{"compound": "Ti2MoAl", "system": "(110) film, about 14 Å thick, with Nb for the outermost Ti", "method": "mBEEF", "average DOS within approximately ±0.2 eV of the Fermi level [states/eV per atom]": 0.755}
{"compound": "rock-salt yttrium nitride", "system": "Ru dopant on an Y site (Ru_{Y}), 1 in every 16 substituted", "method": "r2SCAN+D3(BJ)", "net magnetic moment of the simulation cell (spin only) [Bohr magnetons]": 1, "maximum atom-resolved spin moment [Bohr magnetons]": 0.612}
{"compound": "B4P2AsSb", "space_group": "R3m", "system": "(11-20) surface, 8.4 Å film", "method": "HISS", "ionization potential [eV]": 5.65}
{"compound": "CoTiO3", "space_group": "R-3", "method": "DFT (r2SCAN)", "magnetic moment per atom [μB per atom]": 0.60}